First-principles data

| Compound | Symmetry | Method | Shear modulus [GPa] | Young's modulus [GPa] | Poisson ratio | Density [g/cm³] | Hydrostatic bulk modulus [GPa] | Universal anisotropy index |
|---|---|---|---|---|---|---|---|---|
| tetragonal Ca2Au5Si2 | P4/mmm, #123 | r2SCAN | 10.9 | 31.5 | 0.44 | 10.7 | 90.5 | 3.7 |
| triclinic C5H6N2O5 | P-1, #2 | r2SCAN+rVV10 | 10.1 | 26.4 | 0.30 | 1.83 | 15.1 | 11 |